Compound & Symmetry & Case & Method & Remark & Result \\
\hline
ordered Ga0.875Al0.125As & F-43m, cubic & Se substituting for As (Se_As), ordered-alloy host, Wyckoff position 16e, coordinated by 1 Al and 3 Ga (mean bond length 2.45 Å), elemental reservoirs & r²SCAN with HSE06 band edges & not checked against measurements & formation energy with the Fermi level at midgap -0.15 eV; thermodynamically stable charge state at E_F = E_VBM + E_g/2 1 e \\
amorphous oxide with a metal composition of In:Ga:Zn = 1:2:1 & - & Ga atom (bonded to 4 O; 3.30 Å from the defect) at an O vacancy holding two H (charge 0; as two H on metals; the missing O was bonded to 1 In, 1 Ga and 1 Zn; nearest metals Zn at 1.8 Å, Ga at 2.1 Å, In at 2.6 Å, Ga at 3.1 Å and Ga at 3.2 Å) & DFT-r2SCAN & not checked against measurements; a learned potential made the glass; with the core hole its sign may differ & ΔE_B(Ga 1s, initial state) with respect to the pristine-film Ga average 0.12 eV; defect-induced initial-state shift in the Ga 1s binding energy of the same atom -0.25 eV \\
SiO2-capped Si0.75Ge0.25(110) pseudomorphically strained to silicon & - & Si atom (bonded to 1 F at 1.61 Å, 2 Si at 2.34 to 2.35 Å and 1 Ge at 2.35 Å; bonded to the added F; 0.9 Å into the Si0.75Ge0.25 from the interface) at a Si dangling bond (backed by two Si and one Ge) with added F (charge 0; 0.3 Å into the Si0.75Ge0.25 from the interface) in a stack & PBEsol ΔSCF on HSE06 geometries & atoms' shifts narrowly missed their lab check; one small model of the interface; the frozen core made Si's shifts 12% too large in test molecules & shift in the silicon 2p core-electron binding energy from its mean inside the pristine Si0.75Ge0.25 0.67 eV; initial-state contribution to the Si 2p core-level shift relative to the mean line position inside defect-free Si0.75Ge0.25 0.27 eV; Si 2p core-level shift due to final-state screening, measured from the interior average of the Si0.75Ge0.25 with the defect absent 0.40 eV \\
Ir(111)-(2×2) with 0.25 ML of O in fcc sites & - & Cl atom (bonded to P; one of 3 alike) of intact adsorbed PCl3, surface coverage 0.98 nm⁻² & r²SCAN+rVV10 & at best metastable, as a reacted form is lower & internuclear distance of the chlorine-phosphorus bond 2.04 Å; vertical offset Δz from the highest non-H atom of the pre-adsorption surface 2.1 Å \\
Ge–Si bond cleavage in Ge(SiH3)(OH)F-SiH3 (a cluster model of SiGe) by F⁻ in aqueous solution & - & associative alternative to the lowest reaction path identified, at 1 M etchant with 3 more explicit waters & ωB97M-V/SMD//B3LYP-D4 & this method missed its lab check; rough, as a constrained structure stands in for a saddle; ωB97M-V's barriers for Ge and SiGe are far above those from measured etch rates & Δ‡G at 25 °C (greatest increase from the reactants or any preceding local minimum) 128.5 kJ mol⁻¹ \\
the reaction Ru(CH2CHCH2)2(cod)* → Ru(cyclo[CCH2CH2CHCHCH2CH2CH])(CH2CHCH2)2* + H* on Ru(0001) precovered with 1.9 CH2CHCH2 per nm² & - & 1.59 nm² cell, cod: 1,5-cyclooctadiene & RPBE//rev-vdW-DF2 & the barrier may be too high, as the path starts above the reactants' lowest state; any barrier to entering the layer is left out & transition-state energy relative to the gas-phase reactant 3.09 eV \\
α-cristobalite SiO2(101) with 4.9 single silanols per nm² & - & band of the Si-O stretch of O bonded to Mo and Si (mixed with the Mo-O stretch of O bonded to Mo and Si; one mode per cell) at the reacting site after the step O-Mo(NMe2)3* → O-MoH(NMe2)2* + MeN=CH2 (earlier: Mo(NMe2)4 binds at O-H and loses NMe2 as HNMe2), 1.6 nm² cell & rev-vdW-DF2 & the product may have lower forms & mean bond length ⟨r⟩ of the stretching bonds 1.623 Å \\
amorphous In-Ga-Zn oxide (In:Ga:Zn = 3:2:1) & - & Zn atom (bonded to 4 O; 3.11 Å from the defect) at interstitial H (charge +1; as a hydroxyl; nearest metals In at 2.6 Å, In at 2.7 Å, In at 2.7 Å, Ga at 2.8 Å and In at 3.0 Å) & LAK on r²SCAN geometries & such values missed their lab check; a learned potential made the glass & ⁶⁷Zn quadrupolar coupling constant C_Q 18.1 MHz \\
amorphous HfAl2O5 & - & reaction Hf-O + H2 → Hf-H + H-O of one molecule with one Hf-O bond, at one 2.07 Å bond picked for a low product, with the attacked Hf bonded to 7 O, and the leaving O to 2 Al and 1 Hf at angles of 103° and 104° to the bond & transition-state theory on r²SCAN+rVV10 & not checked against measurements; a learned potential made the glass; the search is unsure in glasses with a metal; rough, as the saddle's unstable mode wasn't resolved; the attacked bond doesn't fully break; a higher saddle may lie on the way; no tunnelling or back reaction & log10 of the reaction rate constant k in s⁻¹ at 400 °C, starting from the molecular precursor state beside the bond 4.0; log10 of the number of reactions per bond per second at 400 °C when equilibrated with the gas at 1 bar -6.6; log10 of the reaction rate constant k in s⁻¹ at 900 °C, starting from the molecular precursor state beside the bond 7.3; log10 of the number of reactions per bond per second at 900 °C when equilibrated with the gas at 1 bar -1.2 \\
non-crystalline Al2O3 with 7.2 surface OH per nm² & - & reaction O-H* + Si2Cl6 → O-Si(SiCl3)Cl2* + HCl (first ligand exchange; SiCl3 = trichlorosilyl), surface cell area 1.11 nm² & HSE06-D3(BJ)//r²SCAN+rVV10 & r2SCAN+rVV10 missed its lab check on barriers; a higher saddle may lie on the way; one patch of a glass that a learned potential made; other bonds change too & E_a (relative to the adsorbed state) 0.20 eV; energy of the transition state above the separated reactants -1.38 eV; reverse reaction barrier relative to the adsorbed product state 0.55 eV; maximum uphill energy along the full pathway through desorption, from any state to any later one 0.46 eV \\
gaseous BFBr & - & name: bromofluoroboron & G0W0@ωB97X-D3(BJ)//ωB97X-D3(BJ) & not checked against measurements & binding energy of the occupied level numbered 7 from the HOMO, degenerate sets counted once 17.5 eV; binding energy of the occupied level numbered 8 from the HOMO, degenerate sets counted once 17.8 eV; binding energy of the occupied level numbered 9 from the HOMO, degenerate sets counted once 20.2 eV; binding energy of the occupied level numbered 10 from the HOMO, degenerate sets counted once 25.2 eV; binding energy of the occupied level numbered 11 from the HOMO, degenerate sets counted once 39.0 eV \\
step SiH2CH3* → CH3* + SiH2* on the (131) surface of C54-TiSi2 (a < b < c) with Si/Ti termination & - & - & rev-vdW-DF2 & this method missed its lab check; the saddle has no imaginary mode on a rigid slab & activation barrier relative to the adsorbed reactant 0.52 eV \\
a-InGaO (In:Ga = 3:1) & - & O atom (bonded to 3 In; 1.47 Å from the defect) at interstitial H (charge -1; as a hydroxyl; nearest metals In at 2.3 Å, In at 2.4 Å, In at 2.7 Å, In at 2.9 Å and In at 2.9 Å) & LAK on r²SCAN geometries & such values missed their lab check; a learned potential made the glass; metals trap two of the electrons, and in HSE06 such forms are almost never as stable as charge +1 & ¹⁷O quadrupole coupling C_Q (eQV_zz/h) 5.16 MHz \\
a-GaZnO (Ga:Zn = 5:1) & - & O atom (bonded to 3 Ga; 3.67 Å from the defect) at an O vacancy (charge +2; the missing O was bonded to 3 Ga; nearest metals Ga at 1.8 Å, Ga at 2.0 Å, Ga at 2.4 Å, Ga at 3.2 Å and Ga at 3.2 Å) & DFT-r2SCAN & such values missed their lab check; a learned potential made the glass & ¹⁷O quadrupole coupling C_Q (eQV_zz/h) 5.41 MHz; η (EFG) 0.20 \\
polar Pca2₁ phase of HfO2 with 6.25 cat.% Si and 6.25 cat.% Sn & - & cell relaxed to zero stress, single Hf28Si2Sn2O64 SQS, all units switched together through Pbcm, oxygen penetrating the cation planes & DFT (LDA) & the same calculation in r2SCAN+rVV10 missed its lab check; the polar phase is strongly distorted; real films switch at far lower fields & intrinsic coercive field from the maximum slope of the switching path, forward 16.1 MV/cm; intrinsic coercive field for backward switching, from the steepest slope of the energy path 19.2 MV/cm \\
zinc-blende gallium arsenide & F-43m, cubic & Pd substituting for Ga (Pd_Ga), charge -1, spin 1, about C3v symmetry, nucleus: Ga with 4 As at 2.45 to 2.47 Å, 3.95 Å from the atom with the most spin, mean of 6 alike & DD-PBE0 on HSE06 geometries & the ground state is unsure; sensitive to the k-mesh; the isotropic part lacks core polarization & gallium-69 contact hyperfine constant 24.5 MHz; b(⁶⁹Ga) (axial hf term, A∥ = a + 2b) 2.81 MHz \\
gas-phase ion-pair formation e⁻ + GeCl(NMe2) → GeCl⁻ + NMe2⁺ (rearranged) + e⁻ & - & - & PBE0-D3(BJ)//ωB97X-D3(BJ) & not checked against measurements & 0 K thermochemical threshold energy 7.78 eV \\
ScAl & Pm-3m, cubic & Y diffusion via vacancies, substituting for Sc, as a complex with a vacant Sc site & optB86b-vdW on r²SCAN geometries & not checked against measurements & solute–vacancy binding energy (positive = attractive) 0.11 eV \\
m-zirconia & - & Be substituting for Zr (Be_Zr), overall spin moment 0 μB when the defect charge is 0, 1 μB when it is -1, metastable arrangement when it is 0 & DFT-HSE06 & it has rearranged away from the named sites; the same atoms are lower as another defect; one charge is never the lowest (negative U); the host also self-traps holes; such barriers missed their lab check, and real ones can be far lower & E_b,p (classical, CC diagram, q = -1 before capture) 0.34 eV \\
inward diffusion of B at the Rh(100) surface & - & 1.7 B atoms/nm², from its most stable site up to 2.15 Å deep to that 2.15 to 4.3 Å deep & BEEF-vdW + harmonic transition-state theory on rescaled rev-vdW-DF2 geometries and vibrations & not checked against measurements & log10 k (k in s⁻¹) at 200 °C -6.5; log10 k (k in s⁻¹) at 300 °C -3.1; log10 k (k in s⁻¹) at 400 °C -0.6 \\
diamond cubic silicon & Fd-3m, cubic & Ge–Zn defect pair (Ge_Si–Zn_Si), total magnetization (μB): 1 for q = -1, 0 for q = -2 & HISS & such barriers missed their lab check, and real ones can be far lower & classical electron capture barrier at charge -1 from the configuration coordinate diagram 0.10 eV; Marcus activation energy for electron capture by the defect in charge state -1 0.15 eV; Marcus activation energy for hole capture by the defect in charge state -2 0.50 eV \\
the aqueous reaction H2O + Si(OH)3(Ge(SiH3)3) → Si(OH)4 + GeH(SiH3)3 & - & undissociated molecules at 1 mol/L in pure water, no explicit solvent & ωB97M-V/SMD//B3LYP-D4 & checked against only a few measurements & Δ_rG(25 °C) -99.3 kJ mol⁻¹; ΔE_rxn (electronic) -78.2 kJ mol⁻¹ \\
amorphous Ga-Zn oxide (Ga:Zn = 2:1) & - & H atom (neighbours Zn at 1.64 Å (which has 3 O), Ga at 1.69 Å (4 O); nearest O at 2.31 and 2.52 Å) at an O vacancy holding one H (charge +1; as H on metal; the missing O was bonded to 2 Ga and 1 Zn; nearest metals Ga at 1.6 Å, Zn at 1.9 Å, Ga at 2.1 Å, Zn at 3.4 Å and Zn at 3.7 Å) & DFT-r2SCAN & such values missed their lab check, which had only other elements; a learned potential made the glass & ²H quadrupolar coupling constant (C_Q) 0.065 MHz; η (EFG) 0.55 \\
SnF4(001) & - & reaction SnBr3* + F* → Sn vacancy + SnFBr3(g) at a top Sn atom (originally bonded to 6 F), 1.65 nm² cell & rev-vdW-DF2//r²SCAN+rVV10 & not checked against measurements; a state may be metastable & energy change on desorption of the etch product 1.57 eV \\